Computed values

We ran LDA on a Cd substitutional on Sn (site 1 of 2) in orthorhombic Sn3FeMn2 [Cmmm, No. 65] (1 of 18 replaced) and found that its density of states within about 0.4 eV of the Fermi energy is 0.708 states/eV per atom, its DOS spin polarization near EF is -30.34 %, its net magnetic moment of the simulation cell (spin only) is 38.69 μB and its largest atomic spin magnetic moment is 2.555 μB.
We ran r2SCAN on the (010) surface of Sc3Rh [Pnma] (4.2 Å film) and found that its ⟨dNN⟩ is 2.531 Å, its film thickness t from the outermost nuclear positions is 3.140 Å and its shortest interatomic distance is 2.480 Å.